DFT results

- low-density a-InGaZnO4 (ρ = 4.75 g/cm³), Ga atom (neighbours O at 1.81, 1.89 and 1.97 Å; H at 1.53 Å; nearest metal In at 3.09 Å; 1.53 Å from the defect) at interstitial H (charge -1; as H on metal; nearest metals Ga at 1.5 Å, Ga at 3.2 Å and In at 4.0 Å): HSE06 on r²SCAN geometries (remark: such values missed their lab check; a learned potential made the glass; usually not the lowest form at this charge) quadrupole coupling C_Q of ⁷¹Ga -38.2 MHz, field-gradient asymmetry η 0.73